First-principles data

Task: estimate the HSE12s+SOC result for RhIr₇ (#225).
Answer: computed energy gap 0.00 eV